Compound	Symmetry	System	Theory	Remark	Axial ⁴⁷Ti hyperfine coupling b (A∥ = a + 2b) [MHz]
rutile (titanium dioxide)	-	O monovacancy next to an Al-on-Ti substitution (V_O–Al_Ti), charge 0, spin 1/2, about C1 symmetry, nucleus: Ti with 6 O at 1.86 to 2.04 Å, 2.8 Å from the atom with the most spin	PBEsol on HSE06 geometries	hardly checked against measurements for such a metal; the orbital term is left out, and may be large	3.01
β-Si3N4	P63/m	Ti on Si's site next to interstitial H, charge -2, spin 1/2, about Cs symmetry, nucleus: Ti with 1 H at 1.78 Å and 4 N at 1.93 to 2.07 Å, part of the defect and with the most spin	DFT-HSE06	transition-metal guests' couplings missed their lab check; the orbital term is left out, and may be large	15.5